Simulation summary

Ta5Ga3N (P63/mcm)
functional: r2SCAN
shear modulus: 130 GPa
Young's modulus: 325 GPa

cubic LaAlO₃(100)/monoclinic BiVO₄(010) heterointerface
functional: r2SCAN+rVV10 with HSE06 band edges
VBO (LaAlO₃ relative to BiVO₄): 0.169 eV
CBO (LaAlO₃ relative to BiVO₄): 1.90 eV

BaₓPb₁₋ₓTiO₃ (x = 0.5)/KNbO₃ heterojunction grown on Ba₀.₅Pb₀.₅TiO₃(001)
functional: a dielectric-dependent hybrid+SOC
VBO (Ba₀.₅Pb₀.₅TiO₃ relative to KNbO₃): 0.760 eV
calculated energy gap of Ba₀.₅Pb₀.₅TiO₃: 2.55 eV
calculated energy gap of KNbO₃: 2.93 eV

film of Ta₂C(101̄0) on BAs(110)
functional: r2SCAN+rVV10
remark: this method failed a lab check: work of separation
work of separation: 3.33 J m-2

Sn₃Zn₄CdHg₃PbO₁₆ (P1)
functional: r2SCAN, without spin-orbit coupling, at 300 K
electron effective mass for density of states calculations: 0.16 m_0
density of states effective mass of holes mdh: 10.45 m_0

SnS₂(0001)/rhombohedral Al₂O₃(0001) heterointerface
functional: r2SCAN+rVV10 with HSE06 band edges
VBO (SnS₂ relative to Al₂O₃): -0.366 eV
CBO (SnS₂ relative to Al₂O₃): -6.28 eV

Fm-3m Co2MnGe(100) on Pm-3m BaZrO3(100), fit 2
functional: r2SCAN+rVV10
remark: this method failed a lab check: work of separation
work of separation: 2.96 J m-2

film of Al(111) on InN(0001)B, coincidence cell 4
functional: r2SCAN+rVV10
shortest nearest-neighbor distance across the interface: 1.85 Å

LiBr(100)/AgYTe₂(100) heterointerface
functional: r2SCAN+rVV10 with HSE06 band edges
VBO (LiBr relative to AgYTe₂): -1.08 eV
CBO (LiBr relative to AgYTe₂): 3.61 eV

film of InSe(0001) [P6₃/mmc] on cubic HfO₂(111)
functional: r2SCAN+rVV10
work of separation: 0.272 J m-2
shortest nearest-neighbor distance across the interface: 3.22 Å
interface dipole Δ: -0.0824 eV

film of Ge₃N₄(101̄0) on Ge(110)
functional: r2SCAN+rVV10
work of separation: 2.54 J m-2
shortest nearest-neighbor distance across the interface: 1.84 Å
interface dipole Δ: 0.211 eV

NaBr(100)/Ba₂CaWO₆(001) heterointerface
functional: r2SCAN+rVV10 with HSE06 band edges
VBO (NaBr relative to Ba₂CaWO₆): -0.380 eV
CBO (NaBr relative to Ba₂CaWO₆): 0.712 eV